We ran r²SCAN+rVV10 on a Pb(111) (Fm-3m)/V2B3(010) (Cmcm) stack and found that its interface separation energy is 2.58 J m⁻², its shortest distance across the interface is 2.75 angstrom and its Φ(Pb) − Φ(V2B3) is -0.484 eV.
We ran r²SCAN+rVV10 on a Cu(111) (Fm-3m)/NbRu(110) (P4/mmm) stack and found that its interface separation energy is 3.86 J m⁻², its shortest distance across the interface is 2.53 angstrom and its Φ(Cu) − Φ(NbRu) is 0.455 eV.
When a Na4OI2(001) (I4/mmm)/NaI(100) (Fm-3m) stack is calculated with r²SCAN+rVV10, the interface separation energy is 0.377 J m⁻², the shortest distance across the interface is 3.18 angstrom and the interface dipole is -0.0603 eV.
We ran r²SCAN+rVV10 on a HfS3(001) (P2_1/m)/Mg2Ge(110) (Fm-3m) stack and found that its interface separation energy is 0.778 J m⁻², its shortest distance across the interface is 2.53 angstrom and its interface dipole is 1.17 eV.
We ran r²SCAN+rVV10 on a Pt(100) (Fm-3m)/CoS2(100) (Pa-3) stack and found that its interface separation energy is 2.39 J m⁻², its shortest distance across the interface is 2.21 angstrom and its Φ(Pt) − Φ(CoS2) is 1.05 eV.
When the Cu(111)–corundum-structured In2O3(01−12) interface is calculated with r²SCAN+rVV10 (remark: this method failed a lab check: a work of adhesion's change between two substrates), the work of interfacial separation per unit area is 1.67 J m⁻², the interfacial work of adhesion (bounded above by 2γ of the metal) is 1.67 J m⁻² and the equilibrium contact angle is 95.7 °.
When a SiC(110) (F-43m)/AlP(110) (F-43m) stack is calculated with r²SCAN+rVV10, the interface separation energy is 2.46 J m⁻², the shortest distance across the interface is 1.91 angstrom and the interface dipole is 0.309 eV.
We ran r²SCAN+rVV10 on an In(110) (I4/mmm)/NbRu(101) (P4/mmm) stack, fit 2 and found that its interface separation energy is 2.46 J m⁻², its shortest distance across the interface is 2.77 angstrom and its Φ(In) − Φ(NbRu) is -0.469 eV.
When a NbGa3(101) (I4/mmm)/NbSe2(0001) (P6_3/mmc) stack is calculated with r²SCAN+rVV10, the interface separation energy is 1.31 J m⁻², the shortest distance across the interface is 2.37 angstrom and the Φ(NbGa3) − Φ(NbSe2) is -1.20 eV.
When a Pt(110) (Fm-3m)/LiZnN(110) (F-43m) stack is calculated with r²SCAN+rVV10 (remark: this method failed a lab check: work of separation), the interface separation energy is 2.69 J m⁻².
We ran r²SCAN+rVV10 on a Sn(101) (I4_1/amd)/Au(111) (Fm-3m) stack and found that its interface separation energy is 1.69 J m⁻², its shortest distance across the interface is 2.70 angstrom and its Φ(Sn) − Φ(Au) is -1.10 eV.
We ran r²SCAN+rVV10 on a Cu(100) (Fm-3m)/Cu3VS4(100) (P-43m) stack (remark: this method failed a lab check: work of separation) and found that its interface separation energy is 1.15 J m⁻².
When an YOF(0001) (R-3m)/PbTiO3(100) (Pm-3m) stack is calculated with r²SCAN+rVV10, the interface separation energy is 0.661 J m⁻², the shortest distance across the interface is 2.11 angstrom and the interface dipole is -0.260 eV.
We ran r²SCAN+rVV10 on an YSb(100) (Fm-3m)/HoTe(100) (Fm-3m) stack and found that its interface separation energy is 1.28 J m⁻², its shortest distance across the interface is 3.07 angstrom and its Φ(YSb) − Φ(HoTe) is 0.737 eV.
When a TaAs(101) (I4_1md)/CsICl2(11-20) (R-3m) stack is calculated with r²SCAN+rVV10 (remark: this method failed a lab check: work of separation), the interface separation energy is 1.35 J m⁻².
When the NiAl(110)–Ta2C(01−11) interface is calculated with r²SCAN+rVV10, the work of interfacial separation per unit area is 3.31 J m⁻², the interfacial work of adhesion (bounded above by 2γ of the metal) is 3.31 J m⁻², the equilibrium contact angle is 49.1 ° and the equilibrium interfacial distance d0 is 2.07 angstrom.